Computed values

Compound & Symmetry & System & Functional & Remark & Result & lab value \\
\hline
Rb$_3$GaP$_2$O$_8$ & C2/m & - & r²SCAN & - & lowest Γ-point phonon frequency excluding acoustic modes (imaginary reported as negative) 60.72 cm⁻¹; mean electronic dielectric constant ε$_∞$ 2.739; mean long-wavelength refractive index 1.655 & - \\
TaVMn & Imma & - & r²SCAN & - & D(E) averaged from about 0.2 eV below to about 0.2 eV above E$_F$ 0.820 states/eV per atom & - \\
KCa$_2$TaO$_5$ & Immm & - & r2SCAN+D3(BJ)-ATM & - & static dielectric constant ε$_0$ 21.2 & - \\
LaZr$_3$ & Pmm2 & - & r2SCAN+D3(BJ) & - & D(E) averaged from about 0.2 eV below to about 0.2 eV above E$_F$ 1.161 states/eV per atom; Fermi velocity averaged over the Fermi surface 2.918 10⁵ m/s & - \\
AsTe$_3$ & P4/mmm & - & r²SCAN & without LO-TO splitting & top zone-centre optical mode 167 cm⁻¹ & - \\
V$_2$WNb$_2$ & R$\bar{3}$m & - & OFR2 & - & computed E$_{gap}$ 0.00 eV & - \\
TaRhNi$_2$ & P4/mmm & - & SevenNet-l3i5 (machine-learned potential) & - & formation energy per atom -0.42 eV per atom & - \\
HfPt7 & Fm-3m & - & GGA-PBEsol & - & K$_0$ 269 GPa & - \\
Au$_3$Al$_2$GaSe$_6$ & C2/m & - & rMS-RPBEl & - & V/N 23.7 A^3/atom & - \\
Pb2HfNbO6 & R3m & - & SevenNet-l3i5 (machine-learned potential) & - & V/N 14.3 A^3/atom & - \\
Ti$_3$C$_2$Ge MAX phase & - & (0001) in-plane biaxial strain of +1.6%, no out-of-plane cell relaxation & r2SCAN+SOC & - & D(E) averaged from about 0.4 eV below to about 0.4 eV above E$_F$ 0.323 states/eV per atom; energy relative to the unstrained structure 8.915 meV atom⁻¹; average in-plane normal stress (+ tensile, − compressive) 7.068 GPa & - \\
Ta3Zr2CN4 & P3m1 & on the lattice of Ta3Nb2CN4 & HSE & - & D(E) averaged from about 0.2 eV below to about 0.2 eV above E$_F$ 0.379 states/eV per atom & - \\
YZnAsO & R-3m & - & MACE-MPA-0 (machine-learned potential) & - & formation energy per atom -1.87 eV per atom & - \\
HfTiSi2S8 & I-4m2 & -2.25% uniaxial strain along [100] & r²SCAN & without LO-TO splitting & top zone-centre optical mode 610 cm⁻¹ & - \\
rutile germanium oxide & P4$_2$/mnm & under uniaxial strain of +1.6% in the [001] direction, other dimensions fixed & DFT-LDA & - & computed minimum direct energy gap 0.982 eV & unstrained GeO2 (rutile, P42/mnm): band gap = 4.68 eV \\
CoAuIn$_3$ & P3m1 & P = 6 GPa & optB86b-vdW & - & V/N 18.7 A^3/atom & - \\
NiCuGa$_2$ & I$\bar{4}$m2 & - & HSE & - & Debye temperature Θ$_D$ from the average sound velocity 313.3 K & - \\
BaGa$_3$In & I4mm & - & r²SCAN & - & formation energy per atom -0.48 eV per atom & - \\
K$_2$BaMnBr$_6$ & P$\bar{3}$m1 & - & DFT-LDA & doubtful: it includes the strain energy of another functional's geometry & formation energy per atom -1.68 eV per atom & - \\
YIr2Sn & I4/mmm & - & MACE-MPA-0 (machine-learned potential) & without LO-TO splitting & top zone-centre optical mode 213 cm⁻¹ & - \\
Ge$_3$Si$_5$ & I$\bar{4}$2m & - & r2SCAN+rVV10 & - & V/N 21.0 A^3/atom & - \\
NaIrF$_6$ & R$\bar{3}$ & - & CHGNet 0.3.0 (machine-learned potential) & without LO-TO splitting & top zone-centre optical mode 593 cm⁻¹ & - \\
AgSbSe$_3$ & Cmcm & - & GGA-PBEsol & - & V/N 23.8 A^3/atom & - \\
MgCdHg2Se4 & I-42m & - & MS-B86bl & - & m$_e$* 0.06 m_e & - \\